DFT-PBEsol gives Ta3VO10 (Pm) (+1.5% biaxial strain in the (100) plane, other dimensions held) a min. optical phonon freq. at Γ (imag. as negative) of -176.8 cm⁻¹.
DFT-PBE predicts that KLaTi2O6 (P4/mmm) (remark: doubtful: it includes the strain energy of another functional's geometry) has an energy per atom referenced to the Amm2 atomic arrangement of 18.70 meV atom⁻¹.
PBE+D3(BJ) gives Hf4S5Se3 (P3m1) a crystallographic density D_x of 6.792 g cm⁻³, a mean nearest-neighbour distance of 2.585 Å, an a-axis lattice constant of 3.650 Å, a cell parameter along the c axis of 23.54 Å and a mean bond length between the Hf site and its 6 nearest neighbours of 2.591 Å.
SevenNet-0 (machine-learned potential) predicts that LaTiNO2 (Pmma) has an average volume per atom of 12.5 A^3/atom.